r2SCAN run on InAs (F-43m, No. 216), in shear on (001) along [100], other stresses relaxed finished: distance between the In-As neighbours that the load stretches most (at 17.5% shear strain) = 2.719 Å, distance between the In-As neighbours that the load stretches most (at 21% shear strain) = 2.738 Å, distance between the In-As neighbours that the load stretches most (at 24.5% shear strain) = 2.755 Å, distance between the In-As neighbours that the load stretches most (at 28% shear strain) = 2.768 Å, distance between the In-As neighbours that the load stretches most (at 29.8% shear strain) = 2.772 Å, distance between the In-As neighbours that the load stretches most (at 30.6% shear strain) = 2.775 Å